DFT results

Calculations on orthorhombic LiMnS2 [Pnnm, No. 58] with r2SCAN yield a separation of the two highest valence bands in the VBM spin channel of 0.00 eV.